Q: What does HSE06 give for Ta3W4Cr (space group P4/mmm)?
A: The theoretical Eg is 0.00 eV.